Q: What does r2SCAN+rVV10 give for SnGeS4 [I-4]?
A: The heat of formation is -0.41 eV/atom.

Task: estimate the r2SCAN result for Li7TaO6 [R3, No. 146].
Answer: G 64 GPa and E 160 GPa

Task: estimate the r2SCAN+rVV10 result for La3As2Se [Immm, No. 71].
Answer: ρ_calc 6.17 g/cm³, decomposition energy ΔEd (compound minus competing phases) -6 meV/atom, cohesive energy Ec 5.62 eV/atom and DOS at EF 0.31 per eV per atom

Task: estimate the r2SCAN+U+rVV10 result for Magnéli phase V6O11.
Answer: maximum atomic magnetic moment μ_max 1.38 μB, saturation magnetisation μ_0M_s 0.55 T and energetic preference for ferromagnetism over the lowest-lying alternative ordering 5 meV per magnetic atom

Task: estimate the r2SCAN result for CuHgInTe3 [Cm, No. 8].
Answer: average volume per atom 32.0 Å³ per atom

Task: estimate the r2SCAN result for a neutral In-site vacancy in Dy2InTe [Cmcm, No. 63] (remark: 4f moments left out).
Answer: net magnetic moment of the vacancy supercell relative to the pristine supercell 0.00 μB

Task: estimate the r2SCAN result for CeThSi4 [I-4m2].
Answer: G 40 GPa and E 105 GPa

Task: estimate the r2SCAN+U result for Zn15V16SbO48 [P1, No. 1].
Answer: computed band gap Eg 0.34 eV

Task: estimate the r2SCAN+rVV10 result for Cu7Ti10S20 [Cm, No. 8].
Answer: average volume per atom 17.2 Å³ per atom

Task: estimate the r2SCAN result for Fe3Pt4Ag [P4/mmm, No. 123].
Answer: net magnetic moment μ 1.38 Bohr magnetons per atom

Q: What does the study of a defect (r2SCAN+rVV10, against HSE06's band edges) give for Ag at the Zn position in ordered Cd0.2Zn0.8Te0.8Se0.2 [Imm2, No. 44]?
A: The formation energy of the defect with the Fermi level at mid-gap, under growth conditions that favour it is 0.11 eV and the defect formation energy E_f (most stable site, EF at mid-gap, growth conditions favoring the defect) is 0.11 eV.

Q: What does r2SCAN give for the (110) surface of ZnAlON [Pmc21]?
A: The surface energy γ is 1.80 J m-2.

Task: estimate the r2SCAN+U result for manganese dinitrate (Mn(NO3)2) [Pa-3, No. 205].
Answer: heat of formation -0.80 eV/atom
When Mn(NO3)2 (orthorhombic) is measured, the formation enthalpy is -0.6637 eV/atom.

Q: What does r2SCAN give for CoAl6Sn2 [P-62m]?
A: The ρ_calc is 4.64 g/cm³, the decomposition energy ΔEd (compound minus competing phases) is 138 meV/atom, the cohesive energy Ec is 3.68 eV/atom and the DOS at EF is 0.27 per eV per atom.

Q: What does HSE06 give for Cu2SnSe2S [Cc, No. 9]?
A: The computed band gap Eg is 0.53 eV.

Q: What does r2SCAN give for L12 LaPd3(111) [Pm-3m, No. 221]?
A: The surface energy γ is 1.22 J m-2.

Task: estimate the r2SCAN result for Ir3Si4 [Pnma, No. 62].
Answer: ΔE for the lowest-energy site swap of two unlike atoms 1.58 eV

Q: What does r2SCAN+rVV10 give for HfRhCu2 [I4/mmm]?
A: The ρ_calc is 12.06 g/cm³, the decomposition energy ΔEd (compound minus competing phases) is -7 meV/atom, the cohesive energy Ec is 5.67 eV/atom and the DOS at EF is 0.32 per eV per atom.

Q: What does RPBE give for the (010) surface of Cu3AsSe3S [Cm]?
A: The DFT-RPBE adsorption energy E_ads of C is 3.23 eV.

Q: What does r2SCAN+rVV10 give for a neutral S-site vacancy in HgGeS [Pmmn, No. 59] (μ_S at the S-rich limit)?
A: The defect formation energy is 1.95 eV.

Q: What does the study of a defect in DD-RSH-CAM (with r2SCAN's lattice and size correction) give for Tl on Mg's site in MgF2 [Pa-3]?
A: The donor ionisation energy EC − ED calculated with DD-RSH-CAM is 5.79 eV, the acceptor charge transition level (CTL) of the defect above EV in DD-RSH-CAM is 8.41 eV and the distance of the deepest charge transition level from the closer band edge, calculated with DD-RSH-CAM is 5.79 eV.

Task: estimate the r2SCAN result for the (101) surface of La2Pd4Ga3 [Cmce].
Answer: vacuum work function 3.77 eV

Task: estimate the DD-r2SCANH with spin-orbit coupling result for MgCd2ZnS4 [I-42m].
Answer: computed band gap Eg 3.54 eV

Task: estimate the r2SCAN result for IrZn3(211) [Pm-3m, No. 221].
Answer: surface energy γ 1.33 J m-2

Q: What does r2SCAN give for Li3Ba2TaN4 [C2/c]?
A: The ρ_calc is 5.73 g/cm³, the decomposition energy ΔEd (compound minus competing phases) is -9 meV/atom and the cohesive energy Ec is 4.62 eV/atom.

Q: What does r2SCAN+U give for Ba7SnW16O48 [Cm, No. 8]?
A: The G is 31 GPa and the E is 82 GPa.

Q: What does r2SCAN give for TmNb2Fe9 [R-3m, No. 166]?
A: The heat of formation is -0.04 eV/atom.

Task: estimate the the study of a defect (r2SCAN, against HSE06's band edges) result for a Ni interstitial in CuGaOS [P2_1/c, No. 14].
Answer: formation energy of the defect with the Fermi level at mid-gap, under growth conditions that favour it 1.49 eV and interstitial formation energy at mid-gap (elemental reference) 1.18 eV

Q: What does HSE06+D3 give for MgIn2Te2Se2 [C2, No. 5]?
A: The heat of formation is -0.70 eV/atom.

Q: What does r2SCANh give for SrMg2P2 [P-3m1, No. 164]?
A: The average volume per atom is 23.2 Å³ per atom.

Q: What does a hydrogen-like model (on r2SCAN's band mass) give for a Zn interstitial in columbite-type tin(IV) oxide (remark: a hydrogen-like estimate)?
A: The donor ionisation energy (EC − ED) is 0.02 eV and the distance of the deepest charge transition level from the closer band edge is 0.09 eV.

Task: estimate the r2SCAN+rVV10 result for ZrV2C(100) [Cmmm, No. 65].
Answer: vacuum work function 4.19 eV